formula & case & theory & remark & result \\
\hline
a-SiCN:H (39 at.% H, Si$_{36}$N$_{22}$C$_{28}$H$_{54}$) & reaction Si-CH3 + HCl → Si-Cl + CH4 of one molecule with one Si-CH3 bond, at a typical Si–C linkage of 1.86 Å, target Si bonded to 2 N and 2 C, leaving C to 3 H and 1 Si, with Si–C–X angles of 110°, 110° and 113° & transition-state theory on r2SCAN+rVV10 & not checked against measurements; the glass is a bond-switching model; the highest of 2 saddles; a higher saddle may lie on the way; no tunnelling or back reaction & log10 of the prefactor in s⁻¹ (including the zero-point term, 25 °C) 12.6; log10 of the rate constant in s⁻¹ (once the molecule is beside the bond, 400 °C) 2.2; log10 of the rate per bond in s⁻¹ (in equilibrium with the gas at 1 bar, 400 °C) -3.3; log10 of the prefactor in s⁻¹ (including the zero-point term, 400 °C) 12.5; log10 of the rate constant in s⁻¹ (once the molecule is beside the bond, 900 °C) 6.6; log10 of the rate per bond in s⁻¹ (in equilibrium with the gas at 1 bar, 900 °C) 0.7 \\
methylated silica glass (SiCOH) with three Si atoms for every two methyl groups (simulation cell Si$_{27}$C$_{18}$O$_{45}$H$_{54}$) & reaction Si-CH3 + HF → Si-F + CH4 of one molecule with one Si-CH3 bond, at a typical Si–C linkage of 1.83 Å, target Si bonded to 3 O and 1 C, leaving C to 3 H and 1 Si, with Si–C–X angles of 110°, 110° and 113° & transition-state theory on r2SCAN+rVV10 & not checked against measurements; the glass is a bond-switching model; no tunnelling or back reaction & log10 of the prefactor in s⁻¹ (including the zero-point term, 900 °C) 12.5 \\